formula; symmetry; system; theory; remark; result
Mg2Rh; I4/mmm; (110) surface, 4.5 Å film; rVV10; -; DOS near EF (about ±0.2 eV) 0.722 states/eV per atom
Ti₂MoGe₂; #127; (100) surface, 13.2 Å thin film; SOGGA; -; DOS near EF (about ±0.2 eV) 0.724 states/eV per atom
NbVMo3; Cmcm; -; r2SCAN; -; DOS near EF (about ±0.2 eV) 0.535 states/eV per atom
TiIn; #51; (001) surface, 10.2 Å thin film; r2SCAN; -; DOS near EF (about ±0.2 eV) 1.387 states/eV per atom
ScCo₂; #194; (10-10) surface, 8.2 Å thin film; HSE06; -; "DOS near EF (about ±0.2 eV) 0.306 states/eV per atom; spin polarisation near the Fermi level 11.22 %; maximum local spin moment 2.122 μB"
TiPt; #62; -; rMS-RPBEl; -; DOS near EF (about ±0.2 eV) 0.599 states/eV per atom
TiBi2; Fddd; (010) surface, 5.1 Å film; PBEsol; -; DOS near EF (about ±0.2 eV) 0.974 states/eV per atom
Co₂ZrGe₂; #139; (100) surface, 5.7 Å thin film; r2SCAN+rVV10; -; DOS near EF (about ±0.2 eV) 0.948 states/eV per atom
ZrW₄Mo₅; #123; (110) surface, 6.7 Å thin film; PBEsol; doubtful; DOS near EF (about ±0.2 eV) 1.020 states/eV per atom
Pd7In3; C2/m; (010) surface, 8.2 Å film; PBEsol; -; DOS near EF (about ±0.2 eV) 0.430 states/eV per atom
AuSn₂Sb; #166; -; PBEsol; -; "DOS near EF (about ±0.2 eV) 0.435 states/eV per atom; mean Fermi velocity ⟨vF⟩ 9.722 10⁵ m/s; shear modulus (VRH average) 22.17 GPa; Young's modulus (Voigt–Reuss–Hill average) 60.21 GPa; second-order elastic constant C11 100.0 GPa; second-order elastic constant C12 49.30 GPa"
Fe₃Ir₈; #12; (100) surface, 12.2 Å thin film; r2SCAN; -; "DOS near EF (about ±0.2 eV) 0.868 states/eV per atom; spin polarisation near the Fermi level 0.99 %; maximum local spin moment 3.198 μB"
Ti₂TaMo₆; #12; -; rev-vdW-DF2; -; DOS near EF (about ±0.2 eV) 0.859 states/eV per atom
Sc3Pt2Sn3; P-62m; -; r2SCAN; -; DOS near EF (about ±0.2 eV) 0.441 states/eV per atom
Ti₂NbMoC₄; #166; (11-20) surface, 7.7 Å thin film; PBEsol; -; DOS near EF (about ±0.2 eV) 0.433 states/eV per atom
B2 CaPd; -; (110) surface, 7.4 Å thin film; r2SCAN; doubtful; DOS near EF (about ±0.2 eV) 0.346 states/eV per atom
MgY₆Ru₅; #71; (001) surface, 14.4 Å thin film; r2SCAN; -; DOS near EF (about ±0.2 eV) 0.755 states/eV per atom
Ca₂NiCuSn₄; #38; (010) surface, 10.9 Å thin film; r2SCAN; -; DOS near EF (about ±0.2 eV) 0.420 states/eV per atom
CoNi₂Ga₃; #123; -; HSEsol; -; DOS near EF (about ±0.2 eV) 0.267 states/eV per atom
Ta₂Rh₂In; -; (001) slab, ≈8-Å-thick layer with the outermost Ta substituted by V, indices in the ordered crystal's lattice basis; PBEsol+SOC; -; "DOS near EF (about ±0.2 eV) 1.488 states/eV per atom; maximum local spin moment 1.870 μB; maximum on-site orbital magnetic moment (absolute value) 0.018 μB"
IrAl₂; #189; -; PBEsol; -; "DOS near EF (about ±0.2 eV) 0.243 states/eV per atom; shear modulus (VRH average) 80.51 GPa; Young's modulus (Voigt–Reuss–Hill average) 210.7 GPa; second-order elastic constant C11 331.3 GPa; second-order elastic constant C12 169.3 GPa; second-order elastic constant C13 98.91 GPa"
Y₅RuIr₄; #123; -; HSE06; doubtful; DOS near EF (about ±0.2 eV) 0.358 states/eV per atom
Zr5GaSn2; I4/mcm; (100) surface, 11.1 Å film; BLYP; -; DOS near EF (about ±0.2 eV) 1.089 states/eV per atom
Mg₂ScPd; #216; -; v2-sregTM; -; "DOS near EF (about ±0.2 eV) 0.821 states/eV per atom; mean Fermi velocity ⟨vF⟩ 3.698 10⁵ m/s"